DFT results

compound; symmetry; theory; result
C₇H₁₅BrN₂O; P2₁; r²SCAN+rVV10; "hole effective mass along [010] 6.9 m0; hole eff. mass (7° from c) 17 m0; hole eff. mass (7° from bc-plane normal) 32 m0"
AgCl₆CuIn; C2; r2SCAN meta-GGA; "hole mass m_h at 15 degrees from [10−1] 0.67 m0; hole effective mass along [010] 1.7 m0; hole mass m_h at 13 degrees from [101] 4.0 m0"
K₂C₆O₄Br₂·2H₂O; P2₁/c; r²SCAN+rVV10; "hole effective mass along [010] 1.4 m0; m_h* (∥ a) 7.9 m0"
BrH₂Lu; R-3m; r²SCAN+rVV10; "m_h* (ab plane) 0.17 m0; effective mass of holes in the c direction 17 m0"
O₈VW₂Y; P2/c; r²SCAN+U; "effective hole mass along a direction tilted 5° from the normal to the a–b plane 2.5 m0; hole effective mass m_h* at 5° from [100] 5.5 m0; hole effective mass along [010] 9.3 m0"
BaCeCl₆; C2/m; r²SCAN+rVV10; "hole eff. mass (9° from c) 1.9 m0; hole effective mass along [010] 2.1 m0; hole eff. mass (9° from bc-plane normal) 3.5 m0"
CoK₂S₂; Ibam; r²SCAN+rVV10; "effective mass of holes in the c direction 1.3 m0; m_h* (∥ a) 40 m0"
C₁₂H₈IN₃; P-1; r²SCAN+rVV10; "hole mass m_h at 8 degrees from [011] 4.2 m0; hole mass m_h at 16 degrees from [01−1] 8.7 m0"
C₂₈H₂₄O₄; P-1; r²SCAN+rVV10; "hole eff. mass (18° from bc-plane normal) 8.9 m0; hole effective mass at 16° from the b axis 12 m0"
O₇V₃; Pmmn; r²SCAN+U+rVV10; m_h* (∥ a) 3.1 m0
Sr2InNbO6; P21/c; r2SCAN meta-GGA; "hole eff. mass (12° from bc-plane normal) 2.7 m0; hole eff. mass (12° from c) 3.0 m0; hole effective mass along [010] 3.2 m0"
CaF₆NiZn; P4₂nm; r²SCAN+U; "m_h* (ab plane) 32 m0; effective mass of holes in the c direction 23 m0"
C6H12O; Pc; r²SCAN+rVV10; "effective mass of holes in the c direction 7.5 m0; hole effective mass along [010] 14 m0; effective hole mass m_h along the reciprocal axis a* 22 m0"
MgMnO₅P; Cc; r²SCAN+U; effective mass of holes in the c direction 1.2 m0
B₆H₃LuO₁₂; R3c; r2SCAN meta-GGA; "m_h* (ab plane) 11 m0; effective mass of holes in the c direction 7.5 m0"
Rb2Li2CeS4; C2/m; r²SCAN+rVV10; "m_h* (∥ a) 1.1 m0; hole effective mass along [010] 2.8 m0; effective mass of holes along c* 22 m0"
KPb; I4₁/acd; r2SCAN meta-GGA; "m_h* (ab plane) 0.44 m0; effective mass of holes in the c direction 0.43 m0"
CuF₆Li₂Na; R3; r2SCAN meta-GGA; m_h* (ab plane) 28 m0
Cu2CdGeTeSe3; Cm; r²SCAN+rVV10; "hole effective mass along [010] 0.37 m0; effective hole mass along a direction tilted 8° from the normal to the a–b plane 0.63 m0; hole effective mass m_h* at 8° from [100] 1.6 m0"
BaGd₂NiO₅; Immm; r²SCAN+U; "m_h* (∥ a) 0.75 m0; effective mass of holes in the c direction 3.3 m0; hole effective mass along [010] 8.3 m0"
Tl3MnBr6; P-1; r²SCAN+U+rVV10; "hole effective mass at 13° from the b axis 0.90 m0; hole eff. mass (13° from bc-plane normal) 6.6 m0"
Al2TeSCl2; Cm; r²SCAN+rVV10; "hole effective mass along [010] 0.19 m0; hole eff. mass (2° from c) 4.5 m0"
CdINiO₆; P-31c; r2SCAN meta-GGA; "m_h* (ab plane) 4.8 m0; effective mass of holes in the c direction 6.2 m0"
Cs₃La₂Se₆Y; C2/m; r²SCAN+rVV10; "m_h* (∥ a) 0.76 m0; hole effective mass along [010] 0.78 m0; effective mass of holes along c* 3.8 m0"
F₈HgNa₂Tl; P-1; r2SCAN meta-GGA; hole eff. mass (6° from bc-plane normal) 37 m0
Li6FeN4; P42/nmc; r2SCAN meta-GGA; "m_h* (ab plane) 1.1 m0; effective mass of holes in the c direction 2.3 m0"
Br₂F₆NbTl₃; P-3m1; r2SCAN meta-GGA; "m_h* (ab plane) 0.63 m0; effective mass of holes in the c direction 0.33 m0"
Mg₂MoO₆Zn; R3; r2SCAN meta-GGA; "m_h* (ab plane) 1.3 m0; effective mass of holes in the c direction 17 m0"
CrCs₂Te₄Zn₂; C2/m; r²SCAN+rVV10; "hole eff. mass (3° from bc-plane normal) 3.1 m0; hole eff. mass (3° from c) 15 m0; hole effective mass along [010] 16 m0"
K3Ac(BO3)2; P-3m1; r2SCAN meta-GGA; m_h* (ab plane) 1.8 m0
Al₄O₁₀Sr₃Zn; Pca2₁; r2SCAN meta-GGA; "effective mass of holes in the c direction 4.1 m0; hole effective mass along [010] 18 m0"
La₂O₆TiZn; R-3; r2SCAN meta-GGA; "m_h* (ab plane) 1.4 m0; effective mass of holes in the c direction 1.2 m0"